Within CCSD(T)//ωB97X-D3(BJ), the gas-phase dissociative electron attachment e⁻ + Se(CF3) → Se⁻ + CF3 (remark: not checked against measurements) is found to have a thermochemical threshold E_th(0 K) of 0.62 eV. a 180° domain wall of (100) orientation in HfO2 in its polar orthorhombic Pca2_1 structure (with the tetragonal pattern kept and the polar layers in register, strained across the polar axis by 0% along a and +3% along b) was studied in HSE06 on r²SCAN+rVV10 geometries (remark: not checked against measurements), where its wall energy equals 158 mJ/m² and its DW motion barrier for a uniform one-step displacement of the whole wall, O confined to its cation tetrahedron equals 137.3 mJ/m². the reaction Ru(CH2CHCHCH2)(PhEt)* + O* → Ru(CH2CHCHCH2)* + cyclo[C(CH2CH3)(O)CHCHCHCHCH]* on Ru(0001) (PhEt: ethylbenzene) was studied in rev-vdW-DF2 (remark: this method puts whole depositions too far uphill), where its surface reaction energy ΔE, each adsorbate in its own cell equals 0.36 eV. An O atom (bonded to 3 In; 2.81 Å from the defect) at an O vacancy holding two H (charge 0; as two H on metals; the missing O was bonded to 1 In, 2 Ga and 1 Zn; nearest metals Ga at 1.8 Å, Ga at 2.1 Å, In at 2.1 Å, Zn at 2.6 Å and Zn at 3.6 Å) in non-crystalline In–Ga–Zn oxide with [In]:[Ga]:[Zn] = 1:2:1 was studied in HSE06 on r²SCAN geometries (remark: such values missed their lab check; a learned potential made the glass), where its ¹⁷O quadrupole coupling C_Q (eQV_zz/h) equals 6.18 MHz. Within PBEsol on rescaled r²SCAN geometries (VASP), substitutional Be on the Al site at the (111) intrinsic stacking fault in AlP (space group #216) (charge -1) (remark: not checked against measurements; uncertain by about 0.005 eV from the potential step across the fault) is found to have a dopant segregation energy at the site closest to the fault plane, taken from the side of the polar fault with the lower dopant energy, negative values meaning segregation is favored of 0.049 eV and a minimum segregation energy over sites near the planar fault, for the side of the polar fault on which the defect has the lower energy, negative if bound to the fault of -0.001 eV. Within ωB97M-V//ωB97X-D3(BJ), the gas-phase dissociative electron attachment e⁻ + WF5Cl → WF5⁻ + Cl (remark: not checked against measurements) is found to have a thermochemical threshold E_th(0 K) of 0.76 eV. Within LAK + Landauer transport, boron incorporated interstitially at a Σ = 5 symmetric tilt boundary ((210) boundary plane, [001] rotation axis) in RuAl with the CsCl structure (2.51 solute atoms per nm²) (remark: the same calculation in r2SCAN missed its lab check on pure metals' clean boundaries; the solute changed the boundary's structure; may not be converged) is found to have a ΔRA relative to the clean boundary of -0.19 fΩ m², an ASR (area-specific resistance) of 1.76 fΩ m², a mean electron reflection probability of 70.0 % and a Landauer conductance per unit area of 0.3985 ×10¹⁵ S/m². the gas-phase dissociative electron attachment e⁻ + SnH2(NHMe2) → SnH2⁻ + HNMe2 was studied in PBE0-D3(BJ)//ωB97X-D3(BJ) (remark: not checked against measurements), where its thermochemical threshold E_th(0 K) equals -0.17 eV. Within PBE0-D3(BJ)/SMD//B3LYP-D4, the aqueous cleavage of the Mo-O bond of MoO2(OH)-OMoO2OH (a cluster model of MoO3) by NH2OH (by its O) (3 further explicit waters, etchant at 1 mol/L, a path on which the metal first binds the new group) (remark: this method missed its lab check; rough, as its top isn't a saddle; the metal has fewer neighbors than in many solids, so may react far more easily than its film; the metal may hold too few waters; ωB97M-V's barriers on metals are below measured ones; forms with a further bridge, which can be much lower, were left out) is found to have an effective activation Gibbs energy at 25 °C (maximum rise above the lowest preceding minimum, reactants included) of 55.4 kJ/mol and a log10 of the per-bond transition state theory rate in s⁻¹ at 25 °C in 1 M etchant of 3.1. Within ωB97X-D3(BJ), gaseous Mo(iPrCp)⁻ (septet, anion of: (isopropylcyclopentadienyl)molybdenum) is found to have a center-to-ligand d_min(Mo–C) of 2.564 angstrom and a longest Mo–C distance from the central atom to a ligand of 2.575 angstrom. ZrCl4 adsorbed at the hydroxylated (001) surface of anatase TiO2, with a terminal OH density of 4.7 nm⁻² (coverage 0.78 per nm², intact) was studied in rev-vdW-DF2//r²SCAN+rVV10 (remark: not checked against measurements; the real surface's reconstruction is left out), where its electronic adsorption energy ΔE_ads, exothermic negative equals -1.24 eV. Within PBE0-D3(BJ)/SMD//B3LYP-D4 with no outer waters, the displacement of 2 H2O from [Zr(OH)2(H2O)6]²⁺(aq) by C3H4O4(aq) to form [Zr(C3H3O4)(OH)(H2O)5]²⁺(aq) (ligand, in any protonation state: malonate) (remark: not checked against measurements, and ωB97M-V/SMD's mean absolute error on binding constants is 8.1 log units) is found to have a log K value for the reaction at 25 °C of 4.8. An O atom (bonded to 1 Ga and 3 Zn; 3.24 Å from the defect) at an O vacancy (charge +2; the missing O was bonded to 2 Ga and 1 Zn; nearest metals Ga at 1.9 Å, Zn at 1.9 Å, Ga at 2.0 Å, Zn at 3.2 Å and Zn at 3.3 Å) in a-InGaZnO4 (cooling rate 3 K/ps) was studied in r2SCAN (remark: not checked against measurements; a learned potential made the glass; without the cell's charged background, about 0.2 eV higher per unit of positive charge; with the core hole its sign may differ), where its O 1s BE shift (initial state only) vs. mean O BE of the defect-free film equals 0.38 eV and its initial-state O 1s core-level binding energy shift relative to the same atom in the defect-free structure equals -0.27 eV. Within r²SCAN+rVV10, GaN (wurtzite), B content 16.7% of cation sites ((0001) film at -1% biaxial strain, one quasi-random Ga40B8N48 cell, single domain) is found to have an unrelaxed-ion elastic constant C33 of 519 GPa. an adlayer of atomic Cl on Ni(111) (0.85 nm² cell) was studied in RPBE//rev-vdW-DF2 (remark: not checked against measurements), where its adsorbate formation energy averaged over the layer, 1.2 nm⁻², with the chemical potential set by Cl2(g) equals -1.74 eV, its adsorbate formation energy averaged over the layer, 3.5 nm⁻², with the chemical potential set by Cl2(g) equals -1.74 eV, its adsorbate formation energy averaged over the layer, 4.7 nm⁻², with the chemical potential set by Cl2(g) equals -1.73 eV, its adsorbate formation energy averaged over the layer, 5.9 nm⁻², with the chemical potential set by Cl2(g) equals -1.65 eV, its adsorbate formation energy averaged over the layer, 7.1 nm⁻², with the chemical potential set by Cl2(g) equals -1.56 eV and its adsorbate formation energy averaged over the layer, 8.3 nm⁻², with the chemical potential set by Cl2(g) equals -1.48 eV. zinc blende AlN with Sb on 16.7% of the cation sites (stress-free, one quasi-random Al40Sb8N48 cell) was studied in HSE06 on r²SCAN+rVV10 geometries (remark: not checked against measurements), where its VBM relative to wurtzite, aligned at the anions equals -0.03 eV and its conduction band edge position relative to the wurtzite conduction band edge, aligned at the anions equals 0.21 eV.